LAK gives WS2 (P6_3/mmc) a calculated band gap of 1.06 eV. When WS2 (P63/mmc) is measured, the band gap is 1.3 eV (2H, indirect).
HSEsol gives a 2D form of GeBi2S2Te2 (R3m) (1-layer) a calculated band gap of 1.20 eV.
HSE06@PBE predicts that GaAl3PSbAs2 (Amm2) has a calculated widest gap near the Fermi level of 1.266 eV and a calculated gap between filled and empty levels of 1.266 eV.
DFT-PBEsol gives a (110)-oriented surface of HfTiO4 (I4_1md) (9.4-Å-thick slab) a surface energy of 1.03 J/m2.
PBEsol+D3(BJ) predicts that CsK3I2Br2 (I4/mmm) has a volume of 40.7 Å³/atom.
DFT-PBEsol gives GaH3 (Fd-3m) a density of 2.479 g/cm³, a mean distance to the nearest neighbour of 1.738 Å, a lattice constant a of 9.203 Å and a mean distance from Ga to its 6 nearest neighbours of 1.738 Å.
DFT (r2SCAN) gives a neutral tin vacancy (next to 2 Si and 2 Sn) in SiSn (Ama2) (tin-rich, 48 atoms/cell) a formation energy of 0.40 eV.
SevenNet-0 (machine-learned potential) gives HfZrMo2W2 (Imm2) a formation energy of -0.27 eV/atom.